Calculated properties

Q: What does PBE+U give for CsRbVO3 (Cmce, no. 64)?
A: The magnetic moment per atom is 0.00 μB per atom.